First-principles data

Li$_{3}$Ag$_{2}$Sc$_{3}$In$_{2}$O$_{10}$ (0001) (P-3m1, no. 164); r2SCAN; ionization energy 3.90 eV
Ba2Rh2In (C2/c); r2SCAN; minimum site-exchange energy of two unlike atoms 0.99 eV
Ba$_{2}$(O$_{2}$)(OH)$_{2}$ (P2$_{1}$/c, no. 14); r2SCAN; self-trapped hole (STH) binding energy 1.09 eV; hole polaron level above the VBM 2.38 eV; O-centered hole polaron level depth 2.38 eV
LiNbO3-type FeGaO3 (R3c); r2SCAN+U, with faces that a learned potential relaxed and DFT didn't; energy of formation of a 5 nm nanocrystal based on surface slabs optimised with an ML potential instead of DFT -1.781 eV atom⁻¹